Within PBEsol on HSE06 geometries, an Al vacancy next to interstitial H in sapphire (alumina) (net charge 0, spin quantum number 1, approx. C1 local symmetry) (remark: the ground state is unsure) is found to have a summed spin population Σρ(Al) of -0.01 electrons, a summed spin population Σρ(H) of 0.00 electrons and a summed spin population Σρ(O) of 2.01 electrons.